Compound; Theory; Remark; E_f (vs. CH4(g), SiH4(g), HF(g), H2(g)) [eV]
SiFCH3 adsorbed on Ru(0001); optB88-vdW//rev-vdW-DF2; the same calculation in rev-vdW-DF2 missed its lab check; -2.44